First-principles data

r²SCAN+rVV10 run on WBSe3 [P-3m1] finished: D_calc = 7.58 g/cm³, decomposition energy (negative if stable) = 7 meV atom⁻¹, E_coh = 5.02 eV atom⁻¹
r²SCAN+rVV10 run on InS [P6_3/mmc, No. 194] finished: D_calc = 4.61 g/cm³, decomposition energy (negative if stable) = 13 meV atom⁻¹, E_coh = 3.55 eV atom⁻¹ [expt.: InS (orthorhombic, Pnnm): density = 5.2 g/cm³ (298 K)]
r2SCAN run on Ag3Au3In [Imm2] finished: net magnetic moment μ = 0.00 Bohr magnetons per atom
HSEsol run on TmTh2Pt2AgPbSn2 [P3m1, No. 156] finished: D_calc = 11.59 g/cm³, decomposition energy (negative if stable) = 31 meV atom⁻¹
strained cells' levels (r²SCAN, without spin-orbit coupling) run on PdS2 [P2_1/c, No. 14], temperature: 600, bands: hse06, carriers: electrons, doping: 19 finished: conduction-band deformation potential = 3.1 eV
r²SCAN+U run on MnFe2TcO6 [R3, No. 146] finished: maximum magnetic moment on an individual atom = 4.04 μ_B, μ_0M_s = 0.22 T, lowest energy among non-FM spin configurations, referenced to FM = -244.9 meV per magnetic atom
r²SCAN+U run on MgFe2F6 [Pnnm, No. 58] finished: net magnetic moment μ = 0.00 Bohr magnetons per atom
HSE06 run on LiLuAl4C4 [P-3m1, No. 164] finished: calculated band gap = 0.93 eV
r2SCAN run on rocksalt ZrC finished: ρ(300 K) for 8 nm × 8 nm wire from r2SCAN = 46.4 micro-ohm cm
r2SCAN run on Tl2ZnSnS4 [I-42m, No. 121] finished: net magnetic moment μ = 0.00 Bohr magnetons per atom
r2SCAN run on Zr2Ta3C4O [R-3m, No. 166] finished: heat of formation = -1.19 eV atom⁻¹
HSE06 run on Pb2SnGeTe4 [Cm, No. 8] finished: calculated band gap = 0.91 eV